| crystal | space group | functional | remark | total magnetic moment per atom [Bohr magnetons per atom] |
|---|---|---|---|---|
| Al23O7 | C2/m | r2SCAN+rVV10 | - | 0.0 |
| Ho5Ir4Si10 | P4/mbm | r²SCAN | 4f moments left out | 0.0 |
| Ga20 O48 Ti1 Y11 | F222, no. 22 | GGA-PBEsol | the magnetic order is undecided | 0.0 |
| Br1 Se1 Ta1 | C2/m, no. 12 | vdW-DF-cx | - | 0.0 |
| C8 Ge5 Zr12 | P6̄2m, no. 189 | r²SCAN | - | 0.0 |
| In1 Se1 Te2 | P2₁/m, no. 11 | r2SCAN+rVV10 | - | 0.0 |
| Mg14 Sc1 Y1 | P4/mmm, no. 123 | r²SCAN | - | 0.0 |
| Bi1 Ca1 O6 Sr1 Ta1 | R3, no. 146 | r²SCAN | - | 0.0 |
| Gd3 Lu1 O14 Ti4 | R3̄m, no. 166 | r²SCAN | the magnetic order is undecided | 0.3 |
| GeI₂ (germanium(II) iodide) | P3̄m1, no. 164 | r2SCAN+D4 | - | 0.0 |
| N4 Ti5 | C2/c, no. 15 | r²SCAN | - | 0.0 |
| Al1 Ca2 N4 Zr3 | P6₃/mmc, no. 194 | r²SCAN | the magnetic order is undecided | 0.0 |
| B8 Hf3 O20 Ti1 | P1, no. 1 | r²SCAN | - | 0.0 |
| Fe6Co3Pd | P4/mmm | r²SCAN | the magnetic order is undecided | 0.0 |
| Al2 C4 Hf1 Sc2 | R3̄m, no. 166 | r²SCAN | - | 0.0 |
| Cu1 Hf7 O32 Sr16 | P2/m, no. 10 | PBE0 | the magnetic order is undecided | 0.0 |
| Hf3ReSi3 | Cmcm | r²SCAN | - | 0.0 |
| Au7 Zn1 | I4/mmm, no. 139 | r²SCAN | - | 0.0 |
| B3 C3 Y1 | Pm3̄n, no. 223 | r²SCAN | - | 0.0 |
| K2 O4 Zr1 | C2/c, no. 15 | r²SCAN | - | 0.0 |
| Ba3H2Si2O6 | P-3m1 | r2SCAN+rVV10 | - | 0.0 |
| Be3 Cd1 Te4 | I4̄2m, no. 121 | r²SCAN | - | 0.0 |
| Ge6 Pd20 Y3 | Fm3̄m, no. 225 | r²SCAN | - | 0.0 |
| Ag1 Hg2 Pt2 | R3̄m, no. 166 | GGA-PBEsol | - | 0.0 |